Calculated properties

tetragonal Ag₁₆Mg₇SnGe₈Se₃₂ (space group P4̄)
functional: HSEsol
theoretical band gap with spin-orbit coupling: 0.85 eV
density: 5.23 g/cm³
energy above competing phases: 21 meV/atom

orthorhombic palladium titanium tin oxide PdTi₈Sn₁₅O₄₈ (space group Cmm2)
functional: hybrid DFT (HSE06)
theoretical band gap with spin-orbit coupling: 3.20 eV
density: 6.16 g/cm³
energy above competing phases: 45 meV/atom

triclinic TlCuMg₁₇Cd₅S₂₄ (space group P1)
functional: r2SCANh
theoretical band gap with spin-orbit coupling: 1.80 eV
density: 3.02 g/cm³

rhombohedral magnesium osmium molybdenum oxide Mg₂₃OsMo₈O₄₈ (space group R3)
functional: hybrid DFT (HSE06)
theoretical band gap with spin-orbit coupling: 2.26 eV
density: 4.56 g/cm³
energy above competing phases: 81 meV/atom

Sr7Ag7CuHg(AsO4)8 (space group P1)
functional: r2SCANh
theoretical band gap with spin-orbit coupling: 1.60 eV
density: 5.50 g/cm³
energy above competing phases: 52 meV/atom

orthorhombic In₈Al₈SbAs₁₅ (space group P222₁)
functional: hybrid DFT (HSE06)
theoretical band gap with spin-orbit coupling: 1.19 eV

monoclinic Mg₃₁SnTe₂₄S₈ (space group Cm)
functional: HSEsol
theoretical band gap with spin-orbit coupling: 2.23 eV
density: 3.58 g/cm³
energy above competing phases: 69 meV/atom

monoclinic lutetium bismuth tantalum oxide Lu₁₂BiTa₃O₂₈ (space group P2)
functional: r2SCANh
theoretical band gap with spin-orbit coupling: 3.36 eV
density: 9.72 g/cm³
energy above competing phases: 11 meV/atom

trigonal Tl₃₁Cu(P₂O₇)₈ (space group P3)
functional: hybrid DFT (HSE06)
theoretical band gap with spin-orbit coupling: 2.85 eV

triclinic Bi₈AuSc₇(BO₃)₁₆ (space group P1̄)
functional: r2SCANh
theoretical band gap with spin-orbit coupling: 2.85 eV
density: 5.68 g/cm³

tetragonal thallium copper zinc sulfide TlCuZn₁₄S₁₆ (space group I4̄2m)
functional: r2SCANh
theoretical band gap with spin-orbit coupling: 1.68 eV
density: 4.42 g/cm³
energy above competing phases: 14 meV/atom

orthorhombic bismuth antimonate (space group Pnna)
functional: hybrid DFT (HSE06)
theoretical band gap with spin-orbit coupling: 3.99 eV
energy above competing phases: -68 meV/atom

PbZn31Te32 (space group P-4m2)
functional: hybrid DFT (HSE06)
theoretical band gap with spin-orbit coupling: 1.09 eV

trigonal Mg₄SnGe₁₁Se₂₄ (space group P312)
functional: hybrid DFT (HSE06)
theoretical band gap with spin-orbit coupling: 0.71 eV

orthorhombic calcium palladium tin oxide Ca₂₄PdSn₃O₃₂ (space group Amm2)
functional: r2SCANh
theoretical band gap with spin-orbit coupling: 2.15 eV
density: 3.78 g/cm³
energy above competing phases: 59 meV/atom

orthorhombic Ti₈Sn₁₅TeO₄₈ (space group Cmm2)
functional: hybrid DFT (HSE06)
theoretical band gap with spin-orbit coupling: 2.38 eV
density: 6.12 g/cm³
energy above competing phases: 52 meV/atom